Nb2O5 [C2/m] by r2SCAN+rVV10 => formation energy per atom -2.9 eV/atom; vs lab value: Nb2O5 (phase not stated): formation enthalpy = -1940 kJ/mol, or -2.87 eV/atom (298 K)
K3 O4 V1 [P213, no. 198] by a fit to the RPA's screening (on r2SCAN's bands) => range-separation parameter μ 1.34 Å⁻¹
B1 Pd6 [C2/c, no. 15] by r2SCAN+rVV10 => formation energy per atom -0.2 eV/atom
Cs3 La4 O21 Pb1 Ta5 [P1, no. 1] by r²SCAN => average volume per atom 18 Å³/atom
Al1 In1 O3 [P63/mmc, no. 194], carriers: electrons by HSE06 with spin-orbit coupling where it matters, at 300 K => HSE06 electron DOS mass 0.30 m0
N2 Ti1 Zn1 [P-4m2, no. 115] by r²SCAN => total magnetic moment per atom 0.0 μB/atom
PdHfF8 [C2/c] by r2SCAN+rVV10 => average volume per atom 12 Å³/atom
Ba1 Ir2 S4 [P21/m, no. 11] by r²SCAN => computed E_gap 1.4 eV